Calculated properties

Calculations on wurtzite Al0.67Sc0.33N with Mg on 2.08% of the cation sites and Ti on 2.08% of the cation sites (stress-free, one quasi-random Al30Sc16TiMgN48 cell) with LDA (remark: the same calculation in r2SCAN+rVV10 missed its lab check) yield an ε∞ (E ⊥ c) of 5.45 and an electronic contribution-only relative permittivity ε∞,33, 3 ∥ c of 5.80.
With r2SCAN+rVV10, we obtain for GaN (wurtzite), Ca content 25% and Ta content 12.5% of cation sites (0 GPa, Ga30Ca12Ta6N48 quasirandom supercell, single configuration) (remark: this method missed its lab check) an ε∞ (E ⊥ c) of 5.86 and an electronic contribution-only relative permittivity ε∞,33, 3 ∥ c of 5.85.